Calculated properties

| crystal | space group | case | method | remark | result |
|---|---|---|---|---|---|
| Cd4HgZnS6 | P3m1 | on the lattice of Cd4HgZnSe6 | PET-OMAD-S (machine-learned potential) | - | arithmetic mean of the Voigt and Reuss shear moduli 19.11 GPa; modulus of elasticity (Hill average) 47.95 GPa; elastic modulus C11 57.61 GPa; elastic modulus C12 22.24 GPa; elastic modulus C13 16.21 GPa; elastic modulus C33 68.69 GPa |
| monoclinic ordered In0.5Ga0.5B2As3 | Cm | - | PBE0 | - | calculated energy gap 1.6 eV |
| hexagonal SrPt2Zn3 intermetallic | P6/mmm | - | r²SCAN | - | cell volume per atom 18 Å³/atom |
| rhombohedral MnPd7 intermetallic | R-3m | - | WC | - | mean density of states in a window of roughly ±0.4 eV centred on E_F 1.258 states/eV per atom; highest spin magnetic moment among all atomic sites 3.989 Bohr magnetons |
| triclinic HfNb3In2 intermetallic | P1 | - | r²SCAN | - | lattice constant a 5.893 Å; unit cell dimension b 5.898 Å; lattice parameter c 7.253 Å; theoretical density 9.661 g cm⁻³; average nearest-neighbour interatomic distance 2.859 Å; shortest Hf nearest-neighbour distance 2.885 Å |
| CaScAl6 | P4/mmm | - | BLYP | - | mean density of states in a window of roughly ±0.2 eV centred on E_F 0.350 states/eV per atom |
| trigonal Co2Pt intermetallic | P-3m1 | - | WC | - | net magnetization 1.2 μ_B/atom |
| cubic calcium titanium sulfide | Pm-3m | - | LDA | - | mean density of states in a window of roughly ±0.2 eV centred on E_F 0.317 states/eV per atom; arithmetic mean of the Voigt and Reuss shear moduli 31.91 GPa; modulus of elasticity (Hill average) 85.30 GPa; elastic modulus C11 147.8 GPa; elastic modulus C12 56.64 GPa; elastic modulus C44 25.04 GPa |
| tetragonal calcium ruthenium oxide (CaRuO4) | I4_1/amd | - | vdW-DF2 | - | net magnetization 0.0 μ_B/atom |
| orthorhombic carbon diselenide | Cmce | - | r2SCAN+D3(BJ) | - | cell volume per atom 29 Å³/atom |
| orthorhombic barium lanthanum silver sulfide (BaLaAgS3) | Cmcm | - | MACE-MPA-0 (machine-learned potential) | - | formation energy from the elements -1.7 eV/atom |
| rhombohedral ordered TlO3Br0.5Cl0.5 | R3m | - | rSCAN | - | calculated lowest direct band-gap energy E_dir 4.497 eV |
| V3MoCo3Al | P-6m2 | - | PBEsol | - | formation energy from the elements 0.0 eV/atom |
| tetragonal K2Ca2SbBi | P4mm | - | LDA | - | frequency of the lowest Γ-point optical mode (negative values denote imaginary frequencies) 55.35 cm⁻¹ |
| W3MoO12 | I4mm | - | evGW0@PBEsol | - | calculated lowest direct band-gap energy E_dir 1.387 eV |
| rhombohedral potassium hexafluoroiridate(V) | R-3m | - | PBEsol | - | highest spin magnetic moment among all atomic sites 1.228 Bohr magnetons |
| monoclinic ordered Hf0.5Ti0.5SeTe | Cm | - | HSE06+D3(BJ) | - | mean density of states in a window of roughly ±0.2 eV centred on E_F 0.135 states/eV per atom |
| cubic ordered Al0.5Ga0.5P0.25As0.75 | F-43m | - | HSE06 | - | calculated lowest direct band-gap energy E_dir 2.002 eV |
| orthorhombic CoScBC | Pmm2 | - | HSE06 | - | mean density of states in a window of roughly ±0.4 eV centred on E_F 0.318 states/eV per atom |
| monoclinic platinum vanadium telluride (PtV2Te6) | C2/m | - | r²SCAN | - | mean density of states in a window of roughly ±0.2 eV centred on E_F 0.638 states/eV per atom |
| tetragonal iron cadmium germanide (Fe4Cd3Ge) | P4/mmm | - | PBEsol+SOC | - | mean density of states in a window of roughly ±0.2 eV centred on E_F 0.922 states/eV per atom; highest spin magnetic moment among all atomic sites 2.569 Bohr magnetons; magnitude of the largest atomic orbital magnetic moment 0.082 Bohr magnetons |
| hexagonal CoPtFe6 intermetallic | P-6m2 | - | PBEsol | not the ground state | formation energy from the elements 0.1 eV/atom |
| monoclinic InSbF6 | C2/m | +3% strain along [100], no Poisson relaxation | HSE06 | - | calculated energy gap 4.0 eV |
| monoclinic cesium scandium sulfide (CsSc5S8) | C2/m | - | r²SCAN | - | harmonic average of the effective mass of holes over crystal directions 0.632 mₑ |